Mo15S19 [No. 176], neutral Mo monovacancy, 12i, frac. coords. 0.17 0.68 0.13, μ_Mo at the Mo-rich limit by DFT-r2SCAN → ΔE_f 2.24 eV
(001) Zn2Sn2As3P surface [No. 5], top layer half a plane of As, then Zn by r2SCAN+rVV10 → direction-averaged surface stress (tensile positive) 1.4 N/m
(110) Dy2Au2In surface [No. 127], top layer half a plane of In, then Dy by DFT-r2SCAN → direction-averaged surface stress (tensile positive) 0.6 N/m
Zn2MoO4(Se0.5Te0.5O3) [P21], random alloy by DFT-HSE06 → calculated band gap in the presence of spin-orbit coupling 4.99 eV, calculated bandgap bowing coefficient b 0.46 eV